Simulation summary

An I atom (bonded to C, and to 3 Ru of the surface) of intact adsorbed EtI on pristine ruthenium (0001) substrate (coverage 0.99 per nm²) was studied in RPBE ΔSCF on r²SCAN+rVV10 geometries (remark: not checked against measurements; at best metastable, as a reacted form is lower), where its core-level I 3d5/2 binding-energy shift (relative to I bonded to C in gaseous EtI, after adding the adsorbate-free surface's work function) equals -0.83 eV.